LAK predicts that KSb2 [No. 227] (using the KBi2 cell parameters) has a calculated bandgap energy of 0.00 eV.

BLYP gives Ti2W5 [No. 69] (uniaxially strained by +2% along [100]) a calculated bandgap energy of 0.00 eV.

HSEsol predicts that NaBiTi2O6 [C2/m] has a calculated bandgap energy of 4.03 eV. As measured, Na0.5Bi0.5TiO3 (alloy, R3c) has an optical gap of 3.03 eV (ceramic, direct-gap Tauc plot, UV-visible Tauc plot).

LAK gives TaNbW2Al12 [No. 47] (remark: doubtful: it includes the strain energy of another functional's geometry) a formation enthalpy of -0.29 eV/atom.

rigid-ion Morse (force field) gives SnSi2O6 [C2] an atomic volume of 14.8 A^3/atom.

r2SCAN+D3(BJ) predicts that WMoP2I2 [No. 26] (under biaxial strain of -4.5% in the (010) plane) has a longest P–X distance (X = first-shell neighbor) of 2.812 angstrom and a strain component in the direction normal to (010) of 1.733 %.

DFT (r2SCAN) gives SnGeTe2 [No. 12] (under biaxial strain of -0.75% in the (100) plane) a strain energy E_s of 0.686 meV/atom and a mean biaxial stress (tension positive) of -0.503 GPa.

DFT-PBEsol gives Zr2HfN3 [No. 71] an atomic volume of 11.6 A^3/atom.

r2SCAN+D3(BJ)+SOC gives beta-pyrochlore CsOs2O6 (pressure: 3 GPa) an atomic volume of 14.2 A^3/atom.

DFT-PBEsol predicts that CoZnO2 [No. 156] (under biaxial strain of +1.2% in the (0001) plane) has a largest local spin magnetic moment μ_spin of 2.517 Bohr magnetons, a strain energy E_s of 1.954 meV/atom and a mean biaxial stress (tension positive) of 2.159 GPa.

DFT-PBEsol predicts that MgCdZn2O4 [No. 6] has a cell parameter a of 5.674 angstrom, a cell length b of 3.318 angstrom, a unit cell dimension c of 5.725 angstrom, a volumetric mass density of 5.113 g/cm³, a mean distance to the closest neighbouring atom of 1.982 angstrom and an interaxial angle β in the conventional cell of 92.89 deg.

DFT-PBE gives CaPbTi2O6 [No. 99] (pressure: 5 GPa) a cell parameter a of 3.868 angstrom, a unit cell dimension c of 8.024 angstrom, a volumetric mass density of 6.072 g/cm³, a mean distance to the closest neighbouring atom of 2.010 angstrom, a minimum first-shell coordination distance d_min of Ca of 2.450 angstrom and a longest Ca–X distance (X = first-shell neighbor) of 2.450 angstrom.

PBE+D3(BJ) predicts that NiSbTe4 [No. 10] (under biaxial strain of -0.8% in the (010) plane) has a DOS near E_F (about ±0.2 eV) of 0.596 states/eV per atom, a strain energy E_s of 1.174 meV/atom and a mean biaxial stress (tension positive) of -0.897 GPa.

rev-vdW-DF2 predicts that HfZrSe2Te2 [No. 164] (under biaxial strain of +3% in the (0001) plane) has an atomic volume of 28.7 A^3/atom.

DFT-PBEsol gives a sheet of ZrSeTe (-1.5% biaxial strain in its plane) (remark: doubtful) a workfunction of 4.90 eV.

HSE06@PBE gives Sb4S2TeSeI4 [No. 6] (+2.4% shear deformation between [010] and [100]) a calculated minimum direct band gap of 1.655 eV.

HSE06@PBE gives corundum-type gallium oxide (under biaxial strain of +1% in the (0001) plane) a calculated minimum direct band gap of 3.905 eV. Measurements on unstrained Ga2O3 (α (corundum), R-3c) find a smallest direct gap of 5.3 eV.

DFT (r2SCAN) gives HfZrNb2O8 [No. 25] (remark: doubtful) a DOS near E_F (about ±0.4 eV) of 0.612 states/eV per atom.

SevenNet-l3i5 (machine-learned potential) predicts that Co3Ni2Si10 [Immm] (+3% biaxial strain in the (001) plane) has an atomic volume of 13.2 A^3/atom.

DFT-PBE predicts that ScInAl2N4 [No. 123] has a calculated minimum direct band gap of 1.046 eV.

GFN1-xTB (tight binding) predicts that GaAlP2 [No. 26] has an atomic volume of 21.9 A^3/atom.

DFT (r2SCAN) predicts that SnMoS4 [No. 10] (remark: doubtful: it includes the strain energy of another functional's geometry) has a formation enthalpy of -0.50 eV/atom.

PBE+D3(BJ) gives 3R-molybdenum disulfide [No. 160] (+1.5% shear deformation between [0001] and [11-20]) a frequency of the lowest Γ-point optical mode (negative values denote imaginary frequencies) of 285.2 1/cm.

PET-OMat-S+D3(BJ) (machine-learned potential) gives InAlAsSb [P3m1] (+0.5% uniaxial strain along [11-20]) a frequency of the lowest Γ-point optical mode (negative values denote imaginary frequencies) of 35.00 1/cm.

DFT-PBE predicts that Al4As3Sb [No. 25] (under biaxial strain of -0.8% in the (100) plane) has an atomic volume of 24.8 A^3/atom.

DFT-PBE gives W3O8 [No. 65] a longest W–X distance (X = first-shell neighbor) of 2.138 angstrom.

DFT-PBE predicts that In2TeS [No. 69] (under biaxial strain of -2% in the (100) plane) has an atomic volume of 29.9 A^3/atom.

PBE+D3 gives Hg2STe [No. 156] (remark: doubtful: it includes the strain energy of another functional's geometry) a formation enthalpy of -0.08 eV/atom.

DFT-PBEsol predicts that Ti2SiGe [No. 47] (remark: without LO-TO splitting) has an ω_max(Γ) of 368 1/cm.

DFT-PBEsol predicts that Ba3Au2 [No. 148] (under biaxial strain of -2% in the (0001) plane) has a cell parameter a of 9.748 angstrom, a unit cell dimension c of 19.28 angstrom, a volumetric mass density of 7.592 g/cm³, a mean distance to the closest neighbouring atom of 3.274 angstrom, a minimum first-shell coordination distance d_min of Au of 3.259 angstrom and a longest Au–X distance (X = first-shell neighbor) of 3.553 angstrom.

DFT-PBE gives Sr2Ni2Cd [No. 15] a largest local spin magnetic moment μ_spin of 0.000 Bohr magnetons.

hybrid DFT (HSE06) predicts that CdHg3Zn2S6 [No. 156] has a calculated minimum direct band gap of 1.226 eV.